PtIn5 in I4/mcm, (100) surface, 10.5 Å film by BEEF-vdW (remark: doubtful: it includes the strain energy of another functional's geometry) → surface formation energy 0.45 J m⁻²